DFT results

When a surface Ti atom (bonded to 5 N, and to F of the adsorbate; 0.1 Å above the adsorbate-free surface's top heavy atom; one of 2 alike) beside reacted XeF2 (split into Xe (on Ti) and 2 × F (on Ti)) on bare TiN(100) surface (surface coverage 0.86 nm⁻²) is calculated with r²SCAN on r²SCAN+rVV10 geometries (remark: other products may be lower), the Bader charge on Ti in the ground state is 2.04 e and the q_Bader(Ti) with the core hole (hole charge included) is 1.68 e.

We ran r²SCAN on r²SCAN+rVV10 geometries on a surface Ti atom (bonded to 8 Si; 0.1 Å below the surface's top heavy atom; one of 8 alike) of clean C54-TiSi2(001) (remark: the thin slab distorts; the surface is metastable, as it has a lower form) and found that its Bader charge on Ti in the ground state is 1.21 e and its q_Bader(Ti) with the core hole (hole charge included) is 0.81 e.

When a complex of a hydrogen interstitial defect and nitrogen incorporated on the oxygen sublattice in anatase titanium dioxide [I41/amd] (net charge 0 e) is calculated with DFT (r2SCAN), the mean Bader charge on 2 Ti atoms at 2.1 Å from the defect centre is 2.29 e, the Bader partial charge q on one titanium atom lying 2.2 Å from the defect center is 2.30 e, the mean Bader charge on 2 O atoms at 2.4 Å from the defect centre is -1.17 e, the mean Bader charge on 3 O atoms at 2.7 Å from the defect centre is -1.17 e, the Bader partial charge q on one oxygen atom lying 2.9 Å from the defect center is -1.18 e and the mean Bader charge on 2 O atoms at 3.1 Å from the defect centre is -1.16 e.

When a Ti atom (bonded to 1 O at 1.96 Å and 5 N at 2.07 to 2.16 Å; 2.0 Å from the defect's centre; in the electrode's outer plane) at an O vacancy (2.0 Å into the monoclinic HfO2(010) from the electrode's outer plane) in a stack of TiN(001)/m-HfO2(010)/TiN(001) (+3.7 O/nm²) is calculated with DFT (r2SCAN) (remark: one small model of the interface; includes a wider rearrangement of the stack; atoms move off their sites; the defect has rebonded away from its first site), the Bader charge on Ti in the ground state is 1.99 e.

When a Ti atom (in C6H18N3Ti; bonded to 3 N, and to N of the surface) of the adsorbed product of the step N-H* + Ti(NMe2)4 → N-Ti(NMe2)3* + HNMe2 on β-Si3N4(0001) with 6.0 NH2 and 6.0 NH per nm² (coverage 0.67 per nm²) is calculated with r²SCAN on r²SCAN+rVV10 geometries (remark: the product may have lower forms; less sure, as electrons probably drifted into a level that the hole pulls down), the q_Bader(Ti) with the core hole (hole charge included) is 1.77 e and the gain in QTAIM electron population of the adsorbate due to the core hole (exaggerates the charge transfer) is 0.38.

When substitutional titanium on an tantalum site in a-Ta4N (average over sites) is calculated with DFT (r2SCAN) (remark: a learned potential made the glass), the Bader effective charge of Ti, positive for electron loss is 1.12 e, the V_B(Ti) is 10.9 Å3, the m_Ti is 0.0 μB and the shortest Ti–X distance (X = any atom) is 2.06 Å.